DFT results

Compound  Symmetry  Case  Method  Remark  Result
Cd2In2O5  R3m, rhombohedral  -  DD-r²SCANH  -  computed width of the largest electronic gap close to E_F 2.139 eV; computed highest occupied to lowest unoccupied eigenvalue gap 2.139 eV
Hf2Ti6C5  Cm, monoclinic  Mo_Hf defect (4-fold site), sublattice concentration 1/4  DFT (r2SCAN)  -  substitution energy 0.72 eV
In5GaN6  P2  -  DFT (r2SCAN)  -  computed highest occupied to lowest unoccupied eigenvalue gap 0.114 eV
Sr2HfSnO6  P2_1/c, monoclinic  neutral Sn_Sr defect, 40-atom simulation cell, with respect to the elemental phases  MACE-MPA-0 (machine-learned potential)  -  formation enthalpy 4.43 eV
Zr4V2C3N3  P3m1  Ni substituting for V (next to 3 C and 3 N), 1 in 6  DFT (LDA)  -  density of states N(E) averaged over approximately E_F ± 0.4 eV 0.385 states/eV per atom; net magnetic moment of the simulation cell (spin only) 0.001 μ_B; maximum atom-resolved spin moment 0.000 μ_B
MgSn4Te5  C2/m  neutral Te vacancy (site 1 of 3), 30-atom cell, from the pure elements  DFT (r2SCAN)  -  formation enthalpy 2.19 eV
HfTaNb  P3m1  (11-20) surface, 11.7 Å film  r²SCAN+SOC  -  workfunction 4.57 eV
Ca4AgAu2Bi  R-3m, rhombohedral  -  DFT (PBEsol)  -  incompressibility 38 GPa
(110) Mg2TiAu3 surface  P4/mmm, tetragonal  thickness t = 4.5 Å  DFT (PBEsol)  -  density of states N(E) averaged over approximately E_F ± 0.2 eV 0.820 states/eV per atom; spin polarisation of the electronic states near the Fermi level 19.80 %; maximum atom-resolved spin moment 0.742 μ_B
Ti2Pt3Ni3  Pmmm, orthorhombic  -  r²SCAN+rVV10  -  density of states N(E) averaged over approximately E_F ± 0.4 eV 0.514 states/eV per atom
Fe4PdNi7  P-1  neutral Ni vacancy (site 1 of 4), 24-atom cell, from the pure elements  DFT (r2SCAN)  -  formation enthalpy 1.53 eV
CoRh3Te4Br4  R3m  -  r²SCAN+rVV10  -  incompressibility 34 GPa
(100) Ti2RuNiGe2 surface  Pmn2_1, orthorhombic  thickness t = 3.8 Å  DFT (PBEsol)  -  workfunction 4.59 eV
W2Pt3Pd  Pmm2, orthorhombic  -  DFT (r2SCAN)  -  density of states N(E) averaged over approximately E_F ± 0.4 eV 0.503 states/eV per atom
AuCr4GaS8  F-43m  Cd substituting for Au, 1 in 4  PBEsol+DMFT  not the ground state  largest screened d-shell local moment in the paramagnetic phase 3.040 μ_B; largest instantaneous d-shell magnetic moment 3.278 μ_B
Sr2Mg3CdSb2Bi2  Cm, monoclinic  -  PET-OMat-S (machine-learned potential)  -  mean atomic volume 31.9 Å³/atom